{"compound": "Li2ScPb", "space_group": "Fm-3m", "method": "r²SCAN", "density [g/cm³]": 5.96, "energy above competing phases [meV/atom]": 134, "cohesive energy [eV/atom]": 2.78, "states at Fermi level [per eV per atom]": 0.39}
{"compound": "NiSiSe", "space_group": "P2_13", "method": "GGA-PBE", "density [g/cm³]": 5.87, "energy above competing phases [meV/atom]": 215, "cohesive energy [eV/atom]": 4.27, "states at Fermi level [per eV per atom]": 0.07}
{"compound": "La2Pd2Sn", "space_group": "P4/mbm", "method": "r²SCAN", "density [g/cm³]": 8.17, "energy above competing phases [meV/atom]": -22, "cohesive energy [eV/atom]": 4.82, "states at Fermi level [per eV per atom]": 0.52}
{"compound": "Sr4Ni2V2O11", "space_group": "R-3m", "method": "r²SCAN+U", "density [g/cm³]": 4.92, "energy above competing phases [meV/atom]": 53}
{"compound": "LiCu2SnS4", "space_group": "I-42m", "method": "r²SCAN", "density [g/cm³]": 3.98, "cohesive energy [eV/atom]": 3.68, "states at Fermi level [per eV per atom]": 0.701}
{"compound": "CsMnO2", "space_group": "I-42d", "method": "r²SCAN", "density [g/cm³]": 4.87, "energy above competing phases [meV/atom]": 101, "cohesive energy [eV/atom]": 4.25, "states at Fermi level [per eV per atom]": 0.27}
{"compound": "ScFe2Ge2", "space_group": "I4/mmm", "method": "r²SCAN", "density [g/cm³]": 6.46, "energy above competing phases [meV/atom]": 20, "cohesive energy [eV/atom]": 4.61, "states at Fermi level [per eV per atom]": 0.37}
{"compound": "GaAlTe2", "space_group": "Cm", "method": "r²SCAN+rVV10", "density [g/cm³]": 4.71, "cohesive energy [eV/atom]": 3.38}
{"compound": "Y2Bi", "space_group": "I4/mmm", "method": "r²SCAN", "density [g/cm³]": 7.19, "energy above competing phases [meV/atom]": 28, "cohesive energy [eV/atom]": 4.25, "states at Fermi level [per eV per atom]": 0.79}
{"compound": "RbLaHf2O6", "space_group": "R3", "system": "nonmagnetic calculation", "method": "r²SCAN+rVV10", "density [g/cm³]": 8.10, "cohesive energy [eV/atom]": 7.10}
{"compound": "lutetium oxide fluoride", "space_group": "Imma", "method": "r²SCAN", "density [g/cm³]": 7.06, "cohesive energy [eV/atom]": 6.61}
{"compound": "MnCrCl4", "space_group": "P2_12_12", "method": "r²SCAN+U", "density [g/cm³]": 3.02, "energy above competing phases [meV/atom]": 23}